{"compound": "skippenite (Bi2Se2Te)", "space_group": "R-3m", "expt.": "density = 7.94 g/cm³ (skippenite, calculated from X-ray cell)", "method": "r2SCAN+rVV10", "rigidity modulus [GPa]": 19.7, "Young's modulus (Y) [GPa]": 49.2, "ν": 0.25, "theoretical density [g/cm³]": 7.55, "bulk modulus −V(∂P/∂V) [GPa]": 30.0, "elastic anisotropy (universal index)": 1.6}
{"compound": "barium gallium tantalum oxide Ba2GaTaO6", "space_group": "R-3m", "method": "r²SCAN", "single-crystal elastic constant C11 [GPa]": 242, "single-crystal elastic constant C12 [GPa]": 91.5, "single-crystal elastic constant C13 [GPa]": 75.8, "single-crystal elastic constant C33 [GPa]": 296, "single-crystal elastic constant C44 [GPa]": 52.8, "single-crystal elastic constant C14 [GPa]": 2.1}
{"compound": "O3PRb", "space_group": "P21/c", "method": "r²SCAN", "me* (DOS) [m₀]": 0.53, "effective density of states in the conduction band at 300 K [cm^-3]": 9.6e+18, "energy separation between the two lowest conduction bands [eV]": 0.81, "hole mass [m₀]": 18, "mh* (DOS) [m₀]": 11, "valence band effective density of states Nv at 300 K [cm^-3]": 9.1e+20}
{"compound": "hafnium niobium sulfide HfNb3S6", "space_group": "P6322", "method": "r²SCAN", "resistivity–mean free path product along the worst axis [×10⁻¹⁶ Ω m²]": 101, "transport spin polarization [%]": 28}